Computed values

Calculations on gaseous Mo(Me-amd)2 (name: bis(N,N'-dimethylacetamidinato)molybdenum) with ωB97X-D3(BJ) yield a Hirshfeld partial charge on molybdenum of 0.44 e, a Hirshfeld charge on each N,N'-dimethylacetamidinato ligand of -0.22 e, a Mo Hirshfeld spin population of 3.56 and a Hirshfeld spin population on each N,N'-dimethylacetamidinato ligand of 0.22.
With ωB97X-D3(BJ), we obtain for gaseous Mo(CO)(NO) (name: carbonyl(nitrosyl)molybdenum) (remark: a ground state's spin is unsure) a Hirshfeld partial charge on molybdenum of 0.45 e, a Hirshfeld fragment charge of CO of -0.19 e, a Hirshfeld charge on the nitrosyl ligand of -0.26 e, a Mo Hirshfeld spin population of 1.27, an integrated spin density on the CO ligand (Hirshfeld partitioning) of -0.01 and a Hirshfeld spin population on the nitrosyl ligand of -0.27.
With ωB97X-D3(BJ), we obtain for gaseous MoSCl3⁻ (triplet, anion of: trichlorosulfidomolybdenum) a Hirshfeld partial charge on molybdenum of 0.42 e, a Hirshfeld partial charge on sulfur of -0.42 e, a Hirshfeld atomic charge of each Cl of -0.33 e, a Mo Hirshfeld spin population of 1.59, a S Hirshfeld spin population of 0.09 and a Hirshfeld spin on each Cl of 0.11.
With ωB97X-D3(BJ), we obtain for gaseous Mo(NMe2)3 (name: tris(dimethylamido)molybdenum) a Hirshfeld partial charge on molybdenum of 0.59 e, a net Hirshfeld charge of each dimethylamido group of -0.20 e, a Mo Hirshfeld spin population of 2.68 and a Hirshfeld spin population ρs of each NMe₂ ligand of 0.11.
With ωB97X-D3(BJ), we obtain for gaseous Mo(cod)⁺ (quartet, cation of: (1,5-cyclooctadiene)molybdenum) (remark: a ground state's spin is unsure) a Hirshfeld partial charge on molybdenum of 0.72 e, a Hirshfeld charge on the 1,5-cyclooctadiene ligand of 0.28 e, a Mo Hirshfeld spin population of 2.72 and a Hirshfeld spin population on the 1,5-cyclooctadiene ligand of 0.28.
With ωB97X-D3(BJ), we obtain for gaseous MoO2Cl2(OH2)⁺ (doublet, cation of: aquadichlorodioxomolybdenum) a Hirshfeld partial charge on molybdenum of 0.96 e, a Hirshfeld net atomic charge of each oxygen atom bonded only to the central molybdenum atom of -0.22 e, a least positive Hirshfeld partial charge among the chlorine atoms of 0.03 e, a maximum Cl partial atomic charge (Hirshfeld) of 0.10 e, a Hirshfeld charge on the aqua ligand of 0.35 e and a Mo Hirshfeld spin population of 0.00.
With ωB97X-D3(BJ), we obtain for gaseous MoOClI⁻ (doublet, anion of: chloroiodooxomolybdenum) a Hirshfeld partial charge on molybdenum of 0.20 e, a Hirshfeld partial charge on oxygen of -0.41 e, a Hirshfeld partial charge on chlorine of -0.39 e, a Hirshfeld partial charge on iodine of -0.40 e, a Mo Hirshfeld spin population of 0.92 and an O Hirshfeld spin population of -0.03.
With ωB97X-D3(BJ), we obtain for gaseous MoCl2Br2 (name: dibromodichloromolybdenum) a Hirshfeld partial charge on molybdenum of 0.55 e, a Hirshfeld atomic charge of each Cl of -0.15 e, a Hirshfeld atomic charge of each Br of -0.12 e, a Mo Hirshfeld spin population of 1.54, a Hirshfeld spin on each Cl of 0.11 and a Hirshfeld spin on each Br of 0.12.